Calculated properties

Compound & Symmetry & Functional & Remark & Energy of mixing from YNbO4 and YTaO4 in the P21/c structure [meV/atom] \\
\hline
Y2TaNbO8 & P-1 & PBE & doubtful: the cell and its end members may not have kept one structure & 0.214 \\